## indium gallium selenide InGaSe₃, nanosheet
GGA-PBE results
unit cell dimension a: 3.983 Å
out-of-plane distance between the outermost atoms: 6.544 Å